According to r²SCAN+SOC, Zn substituting for Sn in Rh3Sn (Pm-3m) (1 in 8) (remark: doubtful) has a ΔE_sub of 0.7 eV.

According to r²SCAN+D3(BJ), PdPt5S12 (C2/m, monoclinic) has an average volume per atom of 19 Å3/atom.

At the TPSS level, MoTiC (R3m, rhombohedral) shows a density of states N(E) averaged over approximately EF ± 0.4 eV of 0.737 states/eV per atom.

At the DFT-LDA level, Ga substituting for In (site 3 of 3) in Ca2In8Sn (Cmmm) (1 in 24) (remark: doubtful: it includes the strain energy of another functional's geometry) shows a ΔE_sub of 0.2 eV.

At the r2SCAN meta-GGA level, the (110) surface of inverse Heusler Mn2CoGe (F-43m) (6.0 Å film) (remark: doubtful: it includes the strain energy of another functional's geometry) shows a specific surface energy of 1.1 J m⁻².

According to r²SCAN+rVV10, Co3Ca2O8 (C2/m, monoclinic) has a density of states N(E) averaged over approximately EF ± 0.4 eV of 0.271 states/eV per atom, a spin polarisation near the Fermi level of -96.51 % and a maximum spin magnetic moment on a single atom of 0.718 μ_B.

At the HSE06 hybrid DFT level, Ca2AsI(11-20) surface (R-3m, rhombohedral) (film thickness 10.8 Å) shows a calculated Eg (direct) of 1.845 eV.

At the HSE06 hybrid DFT level, a bismuth dopant on a niobium site (Bi_{Nb}) in NbSi4C5 (P3m1, trigonal) (1-in-7 replacement) shows a density of states N(E) averaged over approximately EF ± 0.4 eV of 0.106 states/eV per atom.

According to HSE06 hybrid DFT, Ag2CaSrAs2(11-20) surface (P-3m1, trigonal) (film thickness 6.7 Å) has a calculated band gap Eg of 0.5 eV.

At the r2SCAN meta-GGA level, a gold dopant on a rhodium site (Au_{Rh}) in PtRh2Ir (P4/mmm, tetragonal) (1-in-16 replacement) shows a ΔE_sub of 1.0 eV.

At the HSE06 hybrid DFT level, HfGeO4 (I4_1/amd, tetragonal) shows a calculated band gap Eg of 6.3 eV.

According to r2SCAN meta-GGA, an arsenic dopant on an oxygen site (As_{O}) (site 8 of 8) in SiO2 (C2/m, monoclinic) (1-in-24 replacement) has a ΔE_sub of 6.3 eV.

At the DFT (PBEsol) level, Ga4PdSr (Cmcm, orthorhombic) shows an E_f of -0.5 eV atom⁻¹.

At the r2SCAN meta-GGA level, RhCoMg2Si (Pmc2_1, orthorhombic) shows an average bond length from Rh to its 3 closest atoms of 2.371 Å.

According to HSEsol, La8P4Se3 (C2/m, monoclinic) has a calculated band gap Eg of 0.0 eV.

At the HSE06 hybrid DFT level, a neutral N interstitial in YPdAl (Pnma) (24-atom cell) shows a density of states N(E) averaged over approximately EF ± 0.4 eV of 0.360 states/eV per atom.

At the HSE06 hybrid DFT level, Ru6Ta5Zr(001) surface (P2/m, monoclinic) (film thickness 6.8 Å) shows a work function of 4.8 eV.

At the r2SCAN meta-GGA level, ScYSe2 (R3, rhombohedral) shows a lattice constant a of 10.52 Å and a unit cell dimension c of 19.40 Å.

At the r²SCAN+D3(BJ) level, a neutral vacancy on the copper sublattice (V_{Cu}) in cubic spinel Rh2CuO4 (supercell size: 28 atoms, reference: pure elements) shows a formation enthalpy of 1.5 eV.

At the r2SCAN meta-GGA level, Ag15InSn4 (P4/mmm) (remark: doubtful) shows a density of states N(E) averaged over approximately EF ± 0.4 eV of 0.319 states/eV per atom.

At the HISS level, Cr6W7(10-11) surface (R-3m, rhombohedral) (film thickness 8.2 Å) shows a density of states N(E) averaged over approximately EF ± 0.2 eV of 0.520 states/eV per atom.

According to N12, Se substituting for S (site 3 of 4) in WSnS4 (P-3m1) (1 in 24) (remark: doubtful: it includes the strain energy of another functional's geometry) has a ΔE_sub of 0.1 eV.

According to DD-r²SCANH, a gold dopant on a mercury site (Au_{Hg}) in SnHgCs2Te4 (I-42m, tetragonal) (1-in-4 replacement) has a net spin magnetic moment per cell of 1 μ_B and a maximum spin magnetic moment on a single atom of 0.171 μ_B.

According to r2SCAN meta-GGA, Co4Fe3Ge2(0001) surface (P-3m1, trigonal) (film thickness 7.4 Å) has a density of states N(E) averaged over approximately EF ± 0.2 eV of 0.539 states/eV per atom, a spin polarisation near the Fermi level of -21.33 % and a maximum spin magnetic moment on a single atom of 3.153 μ_B.